orthorhombic MgCu2SiS2Se2 (space group Fmm2)
functional: GGA-PBEsol
polycrystalline shear wave velocity: 2.530 km/s
elastic-constant Debye temperature T_D: 312.5 K

tetragonal ordered Ti3Mo0.5W0.5Fe2 (space group I4/mmm)
functional: MACE-MPA-0 (machine-learned potential)
polycrystalline shear wave velocity: 2.932 km/s
elastic-constant Debye temperature T_D: 405.9 K